Calculations on Sc replacing Hf (Sc_Hf) in ordered Hf0.5Zr0.5O2 (Pc, no. 7) (N↑ − N↓ equivalent to 2 μB at q = +1 and 1 μB at q = 0) with HSE (remark: the same atoms are lower as another defect; the host also self-traps holes; such energies were too low in their lab check) yield an E_opt (vertical), hole photoionization to the valence band from charge +1 of 1.77 eV.
With r²SCAN, we obtain for the Y–H complex (Y_Hf–H_i) in monoclinic hafnium oxide (P21/c, no. 14) (N↑ − N↓ equivalent to 0 μB at q = 0 and 1 μB at q = -1) (remark: one charge is never the lowest (negative U); one charge would lose its carrier to a band; such energies were too low in their lab check) a vertical absorption energy for exciting an electron from the defect at charge -1 to the conduction band of 0.69 eV.
Calculations on Sc replacing Ti (Sc_Ti) in anatase (titanium dioxide) (N↑ − N↓ equivalent to 1 μB at q = 0 and 0 μB at q = -1) with HISS (remark: the same atoms are lower as another defect; the host also self-traps holes; such values missed their lab check) yield an E_opt (vertical), hole photoionization to the valence band from charge 0 of 3.06 eV.
With r²SCAN, we obtain for F replacing O (F_O) in cubic yttrium oxide (Ia-3, no. 206) (N↑ − N↓ equivalent to 0 μB at q = +1 and 1 μB at q = 0) (remark: such energies were too low in their lab check) a vertical absorption energy for exciting an electron from the defect at charge 0 to the conduction band of 1.69 eV.
With r²SCAN, we obtain for As replacing O (As_O) in m-zirconia (on O bonded to 3 Zr at 2.09 Å on average, magnetization 0 μB per cell at charge +1 and 1 μB per cell at charge 0, not the lowest-energy form at charge +1) (remark: it has rearranged away from the named sites; a lower electronic state was found; one charge is never the lowest (negative U); such energies were too low in their lab check) a vertical absorption energy for exciting an electron from the defect at charge 0 to the conduction band of 2.91 eV.
Calculations on the Au–Se complex (Au_Si–Se_Si) in diamond cubic silicon (Fd-3m, no. 227) (N↑ − N↓ equivalent to 1 μB at q = 0 and 0 μB at q = -1) with HSE (remark: such energies were too low in their lab check) yield a vertical absorption energy for exciting an electron from the defect at charge -1 to the conduction band of 0.32 eV, a photon energy of vertical emission on hole capture at charge -1, if radiative of 0.82 eV and an E_opt (vertical), hole photoionization to the valence band from charge 0 of 1.11 eV.